First-principles data

When YBiO2I2 (P4mm, tetragonal) (gap: HSE06, wavelength: 775, thickness: 500) is calculated with r2SCAN with independent particles and HSE06's gap, at long wavelengths, the long-wavelength refractive index (IPA) is 2.39 and the IPA birefringence Δn(0) in the static limit is 0.162. We ran r2SCAN with independent particles and HSE06's gap, at long wavelengths on LiAgF4 (C2/m, monoclinic) (gap: HSE06, wavelength: 589, thickness: 500) and found that its long-wavelength refractive index (IPA) is 1.76 and its IPA birefringence Δn(0) in the static limit is 0.480.